Calculated properties

DFT (r2SCAN) predicts that rhenium in P6₃/mmc (tensile loading in the [21̄1̄0] direction, uniaxial stress state) (remark: in r2SCAN the structure is unstable, or nearly so, even before it's strained; the structure may change to another form before the highest stress) has a volume change (at 8.1% tensile strain) of 2.1 %, a volume change (at 8.8% tensile strain) of 2.1 %, a volume change (at 10% tensile strain) of 2.3 %, a volume change (at 12.5% tensile strain) of 2.8 %, a volume change (at 14.2% tensile strain) of 3.0 % and a volume change (at 15% tensile strain) of 3.0 %.
r²SCAN+rVV10 gives tungsten diselenide in P6₃/mmc (2H polytype, pure shear stress on the (0001) plane in the [11̄00] direction) a volume change (at 6.1% shear strain) of 0.8 %, a volume change (at 7% shear strain) of 1.0 % and a volume change (at 10.5% shear strain) of 1.1 %.
DFT (r2SCAN) predicts that cadmium telluride in F4̄3m (uniaxial strain ⊥ (100), zero transverse strain) has a volume change (at 1.2% tensile strain) of 1.2 %, a volume change (at 3% tensile strain) of 3.0 %, a volume change (at 6% tensile strain) of 6.0 %, a volume change (at 9% tensile strain) of 9.0 %, a volume change (at 12% tensile strain) of 12.0 % and a volume change (at 15% tensile strain) of 15.0 %.
DFT (r2SCAN) predicts that dinickel silicide in Pnma (Co₂Si-type, b < a < c, uniaxial tension along [001], all other stress components relaxed) has a volume change (at 1% tensile strain) of 0.3 %, a volume change (at 2.5% tensile strain) of 0.8 %, a volume change (at 5% tensile strain) of 1.5 %, a volume change (at 7.5% tensile strain) of 2.2 %, a volume change (at 10% tensile strain) of 3.0 % and a volume change (at 12.5% tensile strain) of 3.9 %.
DFT (r2SCAN) gives AlAs in F-43m (in shear on (110) along [001], other stresses relaxed) a volume change (at 1.4% shear strain) of 0.0 %, a volume change (at 3.5% shear strain) of 0.0 %, a volume change (at 7% shear strain) of 0.0 %, a volume change (at 10.5% shear strain) of 0.0 %, a volume change (at 14% shear strain) of 0.0 % and a volume change (at 17.5% shear strain) of 0.1 %.
r²SCAN+rVV10 gives tin(IV) sulfide in P3̄m1 (1T, (0001)[21̄1̄0] shear, other stresses relaxed) (remark: the indices depend on the axes' setting, which may be turned 180° about c from the usual one) a volume change (at 1.4% shear strain) of 0.0 %, a volume change (at 3.5% shear strain) of 0.2 %, a volume change (at 5.2% shear strain) of 0.5 %, a volume change (at 6.1% shear strain) of 0.7 %, a volume change (at 7% shear strain) of 0.9 % and a volume change (at 7.8% shear strain) of 1.1 %.
DFT (r2SCAN) predicts that zirconium dioxide in P4₂/nmc (tetragonal cell, [100] tension, otherwise stress-free) (remark: past the first instability in r2SCAN) has a volume change (at 17.5% tensile strain) of 12.4 %, a volume change (at 20% tensile strain) of 15.7 %, a volume change (at 22.5% tensile strain) of 18.7 %, a volume change (at 25% tensile strain) of 21.3 %, a volume change (at 27.5% tensile strain) of 23.6 % and a volume change (at 30% tensile strain) of 25.9 %.
DFT (r2SCAN) predicts that an ordered alloy formed by replacing 1 out of every 8 As atoms with N in gallium(III) arsenide in F4̄3m (cell formula Ga₈As₇N, SG F4̄3m, charge 0, tensile axis [111], other σ_ij = 0) has a volume change (at 1% tensile strain) of 0.6 %, a volume change (at 2.5% tensile strain) of 1.6 %, a volume change (at 3.8% tensile strain) of 2.4 %, a volume change (at 4.4% tensile strain) of 2.8 %, a volume change (at 5% tensile strain) of 3.3 % and a volume change (at 6.2% tensile strain) of 4.2 %.
DFT (r2SCAN) gives beryllia in P6₃mc (WZ, [101̄0] tension, other σ_ij = 0) a volume change (at 1% tensile strain) of 0.6 %, a volume change (at 2.5% tensile strain) of 1.6 %, a volume change (at 5% tensile strain) of 3.2 %, a volume change (at 7.5% tensile strain) of 4.9 %, a volume change (at 10% tensile strain) of 6.6 % and a volume change (at 12.5% tensile strain) of 8.6 %.
DFT (r2SCAN) predicts that vanadium in Im3̄m (tensile loading in the [111] direction, uniaxial stress state) has a volume change (at 1% tensile strain) of 0.1 %, a volume change (at 2.5% tensile strain) of 0.3 %, a volume change (at 5% tensile strain) of 0.6 %, a volume change (at 5.6% tensile strain) of 0.6 %, a volume change (at 6.2% tensile strain) of 0.6 % and a volume change (at 6.9% tensile strain) of 0.6 %.
DFT (r2SCAN) gives germanium monotelluride in R3m (polar rhombohedral structure, uniaxial tension along [101̄1̄], other stresses relaxed) a volume change (at 1% tensile strain) of 0.8 %, a volume change (at 2.5% tensile strain) of 2.0 %, a volume change (at 5% tensile strain) of 4.0 %, a volume change (at 5.6% tensile strain) of 4.5 %, a volume change (at 6.2% tensile strain) of 5.0 % and a volume change (at 6.9% tensile strain) of 5.5 %.
DFT (r2SCAN) gives indium(III) arsenide in F4̄3m (pure shear stress on the (110) plane in the [11̄0] direction) a volume change (at 42% shear strain) of -6.6 %, a volume change (at 45.5% shear strain) of -7.9 %, a volume change (at 49% shear strain) of -9.2 % and a volume change (at 52.5% shear strain) of -10.7 %.
DFT (r2SCAN) predicts that indium(III) phosphide in P6₃mc (wurtzite, (101̄0)[1̄21̄0] shear, all other stress components relaxed) has a volume change (at 1.4% shear strain) of 0.0 %, a volume change (at 3.5% shear strain) of 0.0 %, a volume change (at 7% shear strain) of -0.1 %, a volume change (at 10.5% shear strain) of -0.3 %, a volume change (at 14% shear strain) of -0.6 % and a volume change (at 17.5% shear strain) of -1.0 %.
DFT (r2SCAN) gives an ordered alloy with Be on 1 of 16 Ge sites in Ge in Fd-3m (neutral Ge15Be cell of symmetry F-43m, in shear on (111) along [11-2], other stresses relaxed) a volume change (at 21% shear strain) of -0.7 %, a volume change (at 24.5% shear strain) of -1.1 %, a volume change (at 28% shear strain) of -1.4 %, a volume change (at 31.5% shear strain) of -1.9 %, a volume change (at 35% shear strain) of -2.5 % and a volume change (at 38.5% shear strain) of -3.2 %.
DFT (r2SCAN) predicts that WC in P-6m2 (WC-type structure, in biaxial tension in (0001), equal strains in the plane, free along its normal) has a volume change (at 12% biaxial strain) of 21.3 % and a volume change (at 14% biaxial strain) of 25.1 %.